{"compound": "wurtzite AlN alloyed with Sc at 8.33% of the cation sites", "system": "(0001)-oriented film at +2% biaxial strain, single Al44Sc4N48 special quasirandom structure", "method": "GGA-PBEsol", "remark": "not checked against measurements", "longitudinal sound speed along c at open circuit [km/s]": 9.68}
{"compound": "wurtzite AlN with Zr on 18.8% of the cation sites and compensating vacancies on 6.25% of the cation sites", "system": "stress-free, one quasi-random Al36Zr9N48 cell", "method": "LDA", "longitudinal sound speed along c at open circuit [km/s]": 8.38}
{"compound": "Zr-doped wurtzite Al0.75Sc0.25N with Zr on 6.25% of cation sites and charge-compensating vacancies on 2.08% of cation sites", "system": "(0001)-oriented film at +1% biaxial strain, single Al32Sc12Zr3N48 special quasirandom structure", "method": "r2SCAN+rVV10", "remark": "not checked against measurements", "longitudinal sound speed along c at open circuit [km/s]": 8.64}
{"compound": "wurtzite GaN alloyed with Sc at 16.7% of the cation sites", "system": "fully relaxed, single Ga40Sc8N48 SQS", "method": "r2SCAN+rVV10", "remark": "not checked against measurements", "longitudinal sound speed along c at open circuit [km/s]": 7.60}
{"compound": "wurtzite Al0.75Sc0.25N alloyed with Ga at 8.33% of the cation sites", "system": "(0001)-oriented film at +1% biaxial strain, single Al32Sc12Ga4N48 special quasirandom structure", "method": "GGA-PBEsol", "remark": "not checked against measurements", "longitudinal sound speed along c at open circuit [km/s]": 8.57}
{"compound": "wurtzite Al0.67Sc0.33N with Zn on 12.5% of the cation sites and compensating vacancies on 4.17% of the N sites", "system": "stress-free, one quasi-random Al26Sc16Zn6N46 cell", "method": "r²SCAN", "longitudinal sound speed along c at open circuit [km/s]": 7.97}
{"compound": "GaN (wurtzite), Mg content 4.17% and Zr content 4.17% of cation sites", "system": "fully relaxed, single Ga44Mg2Zr2N48 SQS", "method": "HSE", "remark": "not checked against measurements", "longitudinal sound speed along c at open circuit [km/s]": 7.90}
{"compound": "wurtzite AlN with Ca on 4.17% of the cation sites and Ta on 2.08% of the cation sites", "system": "stress-free, one quasi-random Al45Ca2TaN48 cell", "method": "r2SCAN+rVV10", "longitudinal sound speed along c at open circuit [km/s]": 10.30}